r2SCAN+rVV10 gives Sb2Te2Se (R3m, no. 160) a largest phonon frequency in the Brillouin zone of 182 cm-1, an average phonon wavenumber of 92 cm-1, a first-moment Debye temperature of 176 K, a largest frequency gap in the phonon band structure of 0 cm-1, a zero-point energy (ZPE) of 17.1 meV atom⁻¹ and a c_V(298 K) of 0.212 J/g·K. DFT (r2SCAN) gives Ti4TaC5 (I4/m, no. 87) a largest phonon frequency in the Brillouin zone of 786 cm-1, an average phonon wavenumber of 434 cm-1, a first-moment Debye temperature of 832 K, a largest frequency gap in the phonon band structure of 85 cm-1, a zero-point energy (ZPE) of 80.7 meV atom⁻¹ and a c_V(298 K) of 0.399 J/g·K. DFT (r2SCAN) predicts that ordered In0.25Al0.75P (P-43m, no. 215) has a largest phonon frequency in the Brillouin zone of 474 cm-1, a maximum longitudinal phonon frequency at the Gamma point of 474 cm-1, an average phonon wavenumber of 281 cm-1, a first-moment Debye temperature of 539 K, a largest frequency gap in the phonon band structure of 11 cm-1 and a zero-point energy (ZPE) of 52.3 meV atom⁻¹. DFT (r2SCAN) predicts that Na2Ge2S5 (Cmcm) has a largest phonon frequency in the Brillouin zone of 461 cm-1, a maximum longitudinal phonon frequency at the Gamma point of 460 cm-1, an average phonon wavenumber of 201 cm-1, a first-moment Debye temperature of 385 K, a largest frequency gap in the phonon band structure of 121 cm-1 and a zero-point energy (ZPE) of 37.3 meV atom⁻¹. DFT (r2SCAN) gives YbNiSi2 (Cmcm, no. 63) a largest phonon frequency in the Brillouin zone of 437 cm-1, an average phonon wavenumber of 222 cm-1, a first-moment Debye temperature of 425 K, a largest frequency gap in the phonon band structure of 41 cm-1, a zero-point energy (ZPE) of 41.2 meV atom⁻¹ and a c_V(298 K) of 0.310 J/g·K. r2SCAN+U+rVV10 gives monoclinic chromium trichloride a largest phonon frequency in the Brillouin zone of 395 cm-1, a maximum longitudinal phonon frequency at the Gamma point of 389 cm-1, an average phonon wavenumber of 218 cm-1, a first-moment Debye temperature of 419 K, a largest frequency gap in the phonon band structure of 19 cm-1 and a zero-point energy (ZPE) of 40.6 meV atom⁻¹. As measured, CrCl3 (phase not stated) has a Debye temperature of 100 K (measured at about half the Debye temperature). r2SCAN+rVV10 predicts that ErAgTe2 (P-421m) has a largest phonon frequency in the Brillouin zone of 168 cm-1, a maximum longitudinal phonon frequency at the Gamma point of 168 cm-1, an average phonon wavenumber of 94 cm-1, a first-moment Debye temperature of 180 K, a largest frequency gap in the phonon band structure of 0 cm-1 and a zero-point energy (ZPE) of 17.4 meV atom⁻¹. r2SCAN+rVV10 gives UIBr3 (C2/m, no. 12) a largest phonon frequency in the Brillouin zone of 233 cm-1 and a maximum longitudinal phonon frequency at the Gamma point of 233 cm-1. r2SCAN+rVV10 gives Cd2Br3F (C2/m, no. 12) a largest phonon frequency in the Brillouin zone of 337 cm-1, a maximum longitudinal phonon frequency at the Gamma point of 337 cm-1, an average phonon wavenumber of 130 cm-1, a first-moment Debye temperature of 250 K, a largest frequency gap in the phonon band structure of 30 cm-1 and a zero-point energy (ZPE) of 24.2 meV atom⁻¹. DFT (r2SCAN) predicts that Na2CuP2O7 (C2/c) has a largest phonon frequency in the Brillouin zone of 1233 cm-1, a maximum longitudinal phonon frequency at the Gamma point of 1228 cm-1, an average phonon wavenumber of 458 cm-1, a first-moment Debye temperature of 879 K, a largest frequency gap in the phonon band structure of 121 cm-1 and a zero-point energy (ZPE) of 85.2 meV atom⁻¹. r2SCAN+U gives rhombohedral perovskite lanthanum chromium oxide a largest phonon frequency in the Brillouin zone of 744 cm-1, an average phonon wavenumber of 338 cm-1, a first-moment Debye temperature of 649 K, a largest frequency gap in the phonon band structure of 77 cm-1, a zero-point energy (ZPE) of 62.9 meV atom⁻¹ and a c_V(298 K) of 0.409 J/g·K. DFT (r2SCAN) gives BaPb2BrF5 (P4/nmm, no. 129) a largest phonon frequency in the Brillouin zone of 392 cm-1, a maximum longitudinal phonon frequency at the Gamma point of 382 cm-1, an average phonon wavenumber of 166 cm-1, a first-moment Debye temperature of 318 K, a largest frequency gap in the phonon band structure of 0 cm-1 and a zero-point energy (ZPE) of 30.8 meV atom⁻¹. DFT (r2SCAN) gives ordered AgAlSe1.5S0.5 (C2, no. 5) a largest phonon frequency in the Brillouin zone of 457 cm-1, a maximum longitudinal phonon frequency at the Gamma point of 457 cm-1, an average phonon wavenumber of 185 cm-1, a first-moment Debye temperature of 354 K, a largest frequency gap in the phonon band structure of 81 cm-1 and a zero-point energy (ZPE) of 34.4 meV atom⁻¹. r2SCAN+rVV10 gives La3AlVSe7 (P6_3, no. 173) a largest phonon frequency in the Brillouin zone of 398 cm-1, a maximum longitudinal phonon frequency at the Gamma point of 393 cm-1, an average phonon wavenumber of 151 cm-1, a first-moment Debye temperature of 289 K, a largest frequency gap in the phonon band structure of 118 cm-1 and a zero-point energy (ZPE) of 28.0 meV atom⁻¹. DFT (r2SCAN) predicts that MgPt(BO3)2 (R-3, no. 148) has a largest phonon frequency in the Brillouin zone of 1382 cm-1, a maximum longitudinal phonon frequency at the Gamma point of 1382 cm-1, an average phonon wavenumber of 568 cm-1, a first-moment Debye temperature of 1089 K, a largest frequency gap in the phonon band structure of 276 cm-1 and a zero-point energy (ZPE) of 105.6 meV atom⁻¹. DFT (r2SCAN) predicts that CsCl-type iron monosilicide (remark: may be too low, without LO-TO splitting) has a largest phonon frequency in the Brillouin zone of 514 cm-1. r2SCAN+rVV10 predicts that RbLiSe (P4/nmm, no. 129) has a largest phonon frequency in the Brillouin zone of 380 cm-1, a maximum longitudinal phonon frequency at the Gamma point of 380 cm-1, an average phonon wavenumber of 162 cm-1, a first-moment Debye temperature of 312 K, a largest frequency gap in the phonon band structure of 112 cm-1 and a zero-point energy (ZPE) of 30.2 meV atom⁻¹. DFT (r2SCAN) predicts that MgMnMo2N4 (P2/c, no. 13) has a largest phonon frequency in the Brillouin zone of 770 cm-1, an average phonon wavenumber of 416 cm-1, a first-moment Debye temperature of 798 K, a largest frequency gap in the phonon band structure of 0 cm-1, a zero-point energy (ZPE) of 77.4 meV atom⁻¹ and a c_V(298 K) of 0.433 J/g·K. DFT (r2SCAN) predicts that WAl4 (Cm, no. 8) has a largest phonon frequency in the Brillouin zone of 443 cm-1, an average phonon wavenumber of 246 cm-1, a first-moment Debye temperature of 473 K, a largest frequency gap in the phonon band structure of 8 cm-1, a zero-point energy (ZPE) of 45.8 meV atom⁻¹ and a c_V(298 K) of 0.376 J/g·K. r2SCAN+rVV10 predicts that MnSnS3 (Pnma, no. 62) (remark: may be too low, without LO-TO splitting) has a largest phonon frequency in the Brillouin zone of 343 cm-1. r2SCAN+rVV10 predicts that CuOsCl6 (C2/m, no. 12) (remark: may be too low, without LO-TO splitting) has a largest phonon frequency in the Brillouin zone of 365 cm-1. DFT (r2SCAN) predicts that rhombohedral boron carbide has a largest phonon frequency in the Brillouin zone of 1783 cm-1, a maximum longitudinal phonon frequency at the Gamma point of 1783 cm-1, an average phonon wavenumber of 749 cm-1, a first-moment Debye temperature of 1436 K, a largest frequency gap in the phonon band structure of 553 cm-1 and a zero-point energy (ZPE) of 139.2 meV atom⁻¹. When B4C (R-3m) is measured, the Debye temperature is 1300 K (rhombohedral). r2SCAN+U predicts that MnPdAsO6 (C2/c, no. 15) (remark: may be too low, without LO-TO splitting) has a largest phonon frequency in the Brillouin zone of 697 cm-1. r2SCAN+rVV10 predicts that NbOBr2 (niobium oxide dibromide) (C2, no. 5) has a largest phonon frequency in the Brillouin zone of 928 cm-1, a maximum longitudinal phonon frequency at the Gamma point of 837 cm-1, an average phonon wavenumber of 216 cm-1, a first-moment Debye temperature of 415 K, a largest frequency gap in the phonon band structure of 144 cm-1 and a zero-point energy (ZPE) of 40.3 meV atom⁻¹.